crystal	space group	case	functional	remark	result
non-crystalline InGaZnO4	-	O atom (bonded to 1 In and 2 Ga; 3.49 Å from the defect) at an O vacancy holding one H (charge -1; as H on metal; the missing O was bonded to 1 In and 2 Zn; nearest metals Zn at 1.9 Å, In at 2.2 Å, Zn at 2.4 Å, Ga at 3.0 Å and Zn at 3.5 Å)	HSE06 on r2SCAN geometries	such values missed their lab check; a learned potential made the glass; metals trap two of the electrons, and in HSE06 such forms are almost never as stable as charge +1	¹⁷O C_Q 3.80 MHz
amorphous SiO2 surface bearing 4.1 OH groups per nm²	-	reaction O-H* + MoO2Cl2 → O-MoO2Cl* + HCl at a full inhibitor layer of (dimethylamino)trimethylsilane (bound by SiMe3(NMe2) + H* → SiC3H9* + C2H7N; 2.8 per nm²), surface cell area 1.45 nm²	rev-vdW-DF2//r2SCAN+rVV10	not checked against measurements; one patch of a glass that a learned potential made; the slab has a lower form	transition-state level, with the zero of energy at the separated reactants 0.99 eV; E_a from the adsorbed state 1.36 eV; reaction energy before product desorption, relative to the separated reactants 0.32 eV; net reaction energy with reactants and products at infinite separation 0.50 eV
H-covered Si(111) with one adatom bound to each topmost Si	-	etch step (*Si)SiI3 + HCl(g) → *SiH + SiI3Cl(g) (HCl breaking the last Si-Si back bond), cell area 1.15 nm²	transition-state theory on r2SCAN+rVV10	this method missed its lab check on barriers; a lower path may exist	base-10 logarithm of the reaction rate in s⁻¹ per unoccupied site, starting from the gaseous reactant at 1 Torr and 25 °C -32.0; base-10 logarithm of the reaction rate in s⁻¹ per unoccupied site, starting from the gaseous reactant at 1 Torr and 250 °C -17.1; base-10 logarithm of the reaction rate in s⁻¹ per unoccupied site, starting from the gaseous reactant at 1 Torr and 600 °C -9.0; log10 of the rate constant in s⁻¹ for reaction from the adsorbed state at 25 °C -26.4; log10 of the rate constant in s⁻¹ for reaction from the adsorbed state at 250 °C -10.2
electron ionization of gaseous Ga(NH2)2 with neutral loss of Ga(NH2) to leave NH2⁺ and 2 free electrons	-	-	PBE0-D3(BJ)//ωB97X-D3(BJ)	not checked against measurements	thermochemical onset at 0 K 12.73 eV
amorphous Al2O3 with 7.2 F per nm², with adsorbed MoF6	-	molecular adsorbate, areal density 0.90 nm⁻²	ωB97M-V//r2SCAN+rVV10	not checked against measurements; one small patch, and a learned potential made the glass; the surface is metastable, as it has a lower form; at best metastable, as a reacted form is lower in r2SCAN+rVV10	adsorption energy (negative if bound) -0.72 eV
SiMe3(OMe) adsorbed on hydroxylated monoclinic HfO2(-111), with 2.3 terminal OH and 2.3 bridging OH per nm²	-	molecular adsorbate, areal density 0.76 nm⁻²	r2SCAN+rVV10	at best metastable, as a reacted form is lower in r2SCAN+rVV10	Bader charge on the adsorbate (net, positive for electron loss) 0.04 e; vacuum level shift upon adsorption -0.75 eV
Sc segregant at the Σ3 (112)[1-10] STGB in bcc Mo	-	replacing Mo at the most open boundary site, coverage of one solute atom per 0.73 nm²	r2SCAN meta-GGA	this method missed its lab check	solute binding energy relative to a substitutional site in bulk Mo, negative if bound 0.00 eV
adlayer of CH3 on the Al termination of RuAl(100)	-	supercell area of 1.07 nm²	rev-vdW-DF2	not checked against measurements	coverage-averaged adsorption energy at 9.3/nm², per adsorbate, negative when stable -1.98 eV; coverage-averaged adsorption energy at 10.2/nm², per adsorbate, negative when stable -1.81 eV; coverage-averaged adsorption energy at 11.2/nm², per adsorbate, negative when stable -1.65 eV
HCOOH on H-covered Ru(0001) (θ_H = 1 ML, fcc hollows)	-	molecular adsorbate, areal density 0.99 nm⁻²	rev-vdW-DF2	not checked against measurements	adsorption energy (negative if bound) -0.23 eV
model 4 of a 4H-SiC slab with SiO2-covered polar surfaces	-	O atom (bonded to 1 C at 1.47 Å and 1 Si at 1.67 Å with an angle of 120°; 0.6 Å into the amorphous SiO2 from the interface at the C face (000-1) of 4H-SiC) in a stack	PBEsol ΔSCF on HSE06 geometries	atoms' shifts narrowly missed their lab check; one small model of the interface	ΔBE(O 1s) vs. the amorphous SiO2 interior mean -0.50 eV; O 1s XPS shift (initial-state part, referenced to the average peak position inside the amorphous SiO2 film) 0.64 eV; final-state (relaxation) component of the O 1s chemical shift referenced to the mean peak position inside the amorphous SiO2 -1.14 eV
OH-terminated m-ZrO2(-111) (4.5 bridging OH nm⁻²)	-	C atom (in C9H17N2O3Zr; bonded to 3 H and N; one of 4 alike) of the adsorbed product of the step O-Zr(C5H5)(NMe2)2* + O3 → O-Zr(NMe2)2(C5H5O3)* (earlier: ZrCp(NMe2)3 binds at O-H and loses NMe2 as HNMe2), adsorbate coverage of 0.75 per nm²	PBEsol ΔSCF on r2SCAN+rVV10 geometries	not checked against measurements; the product may have lower forms	ΔBE(C 1s) relative to C bound to 3 H and N in CpZr(NMe2)3 vapor -0.96 eV
zinc-blende SiGe	F-43m	Ga on Si's site next to a vacancy of Si, an ordered alloy, net spin 0 μB at charge -1 and 1 μB at charge -2	HSE06 hybrid DFT	the same atoms are lower as another defect; the spin is unsure; the pair isn't bound at some charges	mass-weighted structural difference ΔQ = (Σ m_i ΔR_i²)^½ between charge states -1 and -2 2.52 amu^½ Å; peak atomic displacement for the -1/-2 charge-state pair 0.13 Å
amorphous indium gallium zinc oxide with an atomic ratio of In:Ga:Zn = 2:1:2	-	O atom (of a hydroxyl; neighbours Zn at 2.11 Å (which has 4 O), In at 2.28 Å (5 O), In at 2.46 Å (5 O); H at 0.985 Å; 0.99 Å from the defect) at an O vacancy holding two H (charge +2; as one H on metal and a hydroxyl; the missing O was bonded to 1 In, 1 Ga and 2 Zn; nearest metals Zn at 1.8 Å, Zn at 2.0 Å, Ga at 2.2 Å, In at 2.9 Å and Zn at 3.3 Å)	r2SCAN meta-GGA	not checked against measurements; a learned potential made the glass; without the cell's charged background, about 0.2 eV higher per unit of positive charge; with the core hole its sign may differ	O 1s XPS binding energy shift (initial-state approximation) referenced to the mean of all O sites in the defect-free film 0.81 eV; initial-state contribution to the O 1s binding energy shift, referenced to the same atom with no defect present 0.96 eV
amorphous Si3N4 functionalized with NH2 (4.3/nm²) and NH (4.3/nm²)	-	etch step (*N)3Si(NH2) + HF(g) + H2O(g) → (*N)2SiF(NH2) + *NH + H2O(g) (HF breaking the Si-N back bond, with H2O as the proton's relay), reaction site: Si, initial bonds to N: 1.72, 1.75, 1.77 and 1.77 Å, bond broken: 1.77 Å, cell area: 1.16 nm²	r2SCAN+rVV10	not checked against measurements; its edge-sharing tetrahedra may be unusually reactive; one patch of a glass that a learned potential made; one site of one small amorphous model; the surface is metastable, as it has a lower form	reaction energy ΔE_r (free reactants → free products) -1.22 eV; adsorbed product complex energy with respect to the isolated reactants -1.70 eV; desorption energy of the gas-phase product 0.47 eV
reaction Cu(dmap)2* + O* → Cu(CH3N(CH3)CH2C(CH3)O)(dmap)* + OH* on Cu(111)	-	dmap: 1-dimethylamino-2-propoxide	optB88-vdW//rev-vdW-DF2	this method puts whole depositions too far uphill	Δ_rE for separately adsorbed species -0.37 eV
amorphous indium gallium zinc oxide with an atomic ratio of In:Ga:Zn = 5:1:6	-	In atom (neighbours O at 2.10, 2.13, 2.15, 2.17 and 2.20 Å; nearest metal In at 3.09 Å; 4.79 Å from the defect) at an O vacancy (charge +1; the missing O was bonded to 1 In and 3 Zn; nearest metals In at 1.6 Å, Zn at 2.0 Å, Zn at 2.2 Å, Zn at 2.6 Å and Zn at 3.0 Å)	HSE06 on r2SCAN geometries	a learned potential made the glass; this form is never the stable one in HSE06	integrated s spin density within the atom's PAW sphere 0.002 electrons; l = 1 projected spin population in the atom's PAW augmentation sphere 0.001 electrons; d contribution to the atomic spin moment inside the PAW sphere 0.001 electrons